Computed values

Formula & Method & Remark & Result \\
\hline
a-Ta$_{2}$O$_{5}$-Bi$_{2}$O$_{3}$-GeO$_{2}$ (31 mol% Bi$_{2}$O$_{3}$ and 23 mol% GeO$_{2}$, balance Ta$_{2}$O$_{5}$) & r2SCAN with HSE06's shift & a learned potential made the glass & theoretical Tauc gap 4.22 eV; refractive index at 633 nm 2.160 \\
a-Si$_{0.5}$H$_{0.3}$N$_{0.12}$B$_{0.08}$ (ρ = 2.081 g/cm³) & DFT (r2SCAN) & a learned potential made the glass & static dielectric constant 11.3 \\
a-SiO$_{2}$-ZnO-GeO$_{2}$-Al$_{2}$O$_{3}$ (30.9 mol% ZnO, 18.1 mol% GeO$_{2}$ and 6.4 mol% Al$_{2}$O$_{3}$, balance SiO$_{2}$) & r2SCAN with HSE06's shift & a learned potential made the glass & theoretical Tauc gap 4.39 eV; refractive index at 633 nm 1.631 \\
a-Ge$_{29}$Se$_{38}$Si$_{33}$ & r2SCAN with HSE06's shift & a learned potential made the glass; this method failed a lab check: Tauc gap, between like materials & theoretical Tauc gap 1.06 eV \\